- bare wurtzite ZnO(10-10), surface Zn atom (bonded to 2 O, and to 2 F of the adsorbate; level with the adsorbate-free surface's top heavy atom) beside the adsorbed product of the step WF5* → WF4* + F* (earlier: WF6 dissociates at its bond to F), coverage 0.75 per nm²: r2SCAN on r2SCAN+rVV10 geometries (remark: the product may have lower forms) Zn Bader charge (ground state) 1.36 e, Bader charge on Zn in the core-hole state, including the charge of the hole 1.95 e